Computed values

short-circuited Re(0001)/Hf₀.₅Zr₀.₅O₂(111)/Re(0001) capacitor with a polar Pca2_1 film, 6 cation planes thick, ordered alloy, hcp Re strained to fit the film, abrupt single-domain model, polarization counted from cubic fluorite, at the interface that the polarization points toward by r2SCAN+rVV10 (remark: not checked against measurements) => surface density of contacts between the film's O and the electrode's Re 6.6 per nm², shortest O(film)–Re(electrode) distance 2.07 Å, average O(film)–Re(electrode) contact distance 2.13 Å, surface density of contacts between the film's Hf and the electrode's Re 13.3 per nm², shortest Hf(film)–Re(electrode) distance 2.98 Å, average Hf(film)–Re(electrode) contact distance 3.35 Å